Simulation summary

Crystal	Space group	System	Method	Result
KY(SeO3)2	Pnma	(101) surface	DFT-r2SCAN	surface energy per unit area 0.34 J m-2
BaIn2Sb4	Pnma	temperature: 600, bands: hse06, carriers: holes, doping: 19	strained cells' levels (r2SCAN, without spin-orbit coupling)	DP constant for holes 1.3 eV
KCdGeAs2	P-1	-	DFT-r2SCAN	formation enthalpy -0.40 eV/atom
Ag2ZnSiTe3S	Cm	-	r2SCANh	formation enthalpy -0.31 eV/atom